{"compound": "NaBa4Ga2B8O18Br3", "space_group": "P42nm", "method": "r²SCAN", "formation energy per atom [eV atom⁻¹]": -2.69}
{"compound": "YRh2Si", "space_group": "Cmcm", "method": "r²SCAN", "formation energy per atom [eV atom⁻¹]": -1.10}
{"compound": "Mn2ZnN", "space_group": "Cmcm", "method": "r²SCAN", "formation energy per atom [eV atom⁻¹]": -0.39}
{"compound": "Ca2CeThN4", "space_group": "P2/m", "method": "r²SCAN", "formation energy per atom [eV atom⁻¹]": -1.57}
{"compound": "Ti2Ni21B6", "space_group": "Fm-3m", "method": "r²SCAN", "formation energy per atom [eV atom⁻¹]": -0.36}
{"compound": "PrHoSe3", "space_group": "Cmcm", "method": "r2SCAN+rVV10", "formation energy per atom [eV atom⁻¹]": -2.22}
{"compound": "SrLaCuRuO6", "space_group": "Pc", "method": "r2SCAN+U", "formation energy per atom [eV atom⁻¹]": -2.27}
{"compound": "Am3CmV4O16", "space_group": "C222", "method": "r²SCAN", "formation energy per atom [eV atom⁻¹]": -3.05}
{"compound": "K2Te3", "space_group": "Pnma", "method": "r2SCAN+rVV10", "formation energy per atom [eV atom⁻¹]": -0.86}
{"compound": "Mg5Rh3", "space_group": "Cmmm", "method": "r²SCAN", "formation energy per atom [eV atom⁻¹]": -0.41}
{"compound": "MgGaRhO4", "space_group": "P4122", "method": "r²SCAN", "formation energy per atom [eV atom⁻¹]": -1.95}
{"compound": "K2PdBr5", "space_group": "I4mm", "method": "r2SCAN+rVV10", "formation energy per atom [eV atom⁻¹]": -1.14}
{"compound": "FeNi12As3", "space_group": "P4/mmm", "method": "r²SCAN", "formation energy per atom [eV atom⁻¹]": -0.12}
{"compound": "NiSb2", "space_group": "Pnnm", "method": "r²SCAN", "formation energy per atom [eV atom⁻¹]": -0.19, "observed": "formation enthalpy = -74.1 kJ/mol (ε)"}
{"compound": "Eu(OH)2Cl", "space_group": "P21/m", "method": "r²SCAN", "formation energy per atom [eV atom⁻¹]": -2.01}
{"compound": "Zr2RhIr3Si4", "space_group": "P-4m2", "method": "r²SCAN", "formation energy per atom [eV atom⁻¹]": -1.01}
{"compound": "SrRh2Cu3", "space_group": "Cmcm", "method": "r²SCAN", "formation energy per atom [eV atom⁻¹]": -0.08}
{"compound": "Ba2In", "space_group": "I4/mmm", "method": "r²SCAN", "formation energy per atom [eV atom⁻¹]": -0.41}
{"compound": "PuIn2Bi", "space_group": "P4/mmm", "method": "r2SCAN+rVV10", "formation energy per atom [eV atom⁻¹]": -0.45}
{"compound": "Pd14ZnAs", "space_group": "Amm2", "method": "r²SCAN", "formation energy per atom [eV atom⁻¹]": -0.13}
{"compound": "LaHg2Cd", "space_group": "Fm-3m", "method": "r²SCAN", "formation energy per atom [eV atom⁻¹]": -0.51}
{"compound": "MoPt5", "space_group": "Cmmm", "method": "r²SCAN", "formation energy per atom [eV atom⁻¹]": -0.21}
{"compound": "Ir2Si3", "space_group": "P63/mmc", "method": "r²SCAN", "formation energy per atom [eV atom⁻¹]": -0.57}
{"compound": "Ba5Ag2Bi", "space_group": "I4/mcm", "method": "r²SCAN", "formation energy per atom [eV atom⁻¹]": -0.49}
{"compound": "CuNi2Se3", "space_group": "P21/m", "method": "r2SCAN+rVV10", "formation energy per atom [eV atom⁻¹]": -0.19}
{"compound": "WPt4Cu", "space_group": "C2/m", "method": "r²SCAN", "formation energy per atom [eV atom⁻¹]": -0.22}
{"compound": "MnCo3N", "space_group": "Pm-3m", "method": "r²SCAN", "formation energy per atom [eV atom⁻¹]": -0.15}
{"compound": "AgCuZnGeTe4", "space_group": "I-4", "method": "r2SCAN+rVV10", "formation energy per atom [eV atom⁻¹]": -0.17}
{"compound": "KBr2Cl", "space_group": "Cm", "method": "r2SCAN+rVV10", "formation energy per atom [eV atom⁻¹]": -1.11}
{"compound": "Mn5Rh6Zn", "space_group": "Immm", "method": "r²SCAN", "formation energy per atom [eV atom⁻¹]": -0.43}
{"compound": "VAlGe", "space_group": "Fdd2", "method": "r²SCAN", "formation energy per atom [eV atom⁻¹]": -0.26}
{"compound": "TiVB3", "space_group": "Cmcm", "method": "r²SCAN", "formation energy per atom [eV atom⁻¹]": -1.01}